| Crystal | System | Functional | Remark | Activation barrier from the adsorbed reactant [eV] |
|---|---|---|---|---|
| reaction Ni(acac)2* → Ni(CH3C(O)CC(CH3)O)(acac)* + H* on Al/Ni-terminated NiAl(110) precovered with 1.2 acac per nm² | 1.64 nm² cell, acac: acetylacetonate | RPBE//rev-vdW-DF2 | the barrier may be far too high, as the path may not begin at the reactant's lowest pose; the reactant is unbound in this method, so this means little | 1.42 |